First-principles data

| crystal | case | method | remark | energy of the crystal that it was cut from relative to the bulk monoclinic (P21/c) phase [meV per cation] |
|---|---|---|---|---|
| a free-standing (010) film of 6 cation layers cut from non-polar orthorhombic (Pbcn) ZrO2 | indexed on a 5.0 × 5.6 × 5.2 Å cell, with 1 H2O taken up on each face per 26 Å² cell | one-shot HSE06 on r²SCAN+rVV10 orbitals and geometries | not checked against measurements | 108.6 |
| slab model of the orthorhombic Pca21 Hf0.5Zr0.5O2 (101) surface (free-standing, 8 cation layers) | c-axis polarization, plane-by-plane Hf/Zr alternation, top and bottom each with 1 × (2 Cl in place of one O) per 37 Å² cell | LDA on r²SCAN+rVV10 geometries | not checked against measurements | 43.3 |